{"compound": "Zn3MnO4", "space_group": "I-42m", "system": "pair: Mn Zn", "method": "a learned potential", "lowest two-atom swap energy from a machine-learned potential (MLIP-relaxed cells, no DFT relaxation) [eV]": -0.02, "machine-learned potential energy difference, lowest competing ordering minus the given structure, in cells relaxed by that potential and not by DFT (smallest cells, or any size if clearly below that structure) [meV/atom]": 0.0}
{"compound": "Pt2GeP2S", "space_group": "P21", "system": "pair: Ge S", "method": "a learned potential", "lowest two-atom swap energy from a machine-learned potential (MLIP-relaxed cells, no DFT relaxation) [eV]": 1.81, "machine-learned potential energy difference, lowest competing ordering minus the given structure, in cells relaxed by that potential and not by DFT (smallest cells, or any size if clearly below that structure) [meV/atom]": -4}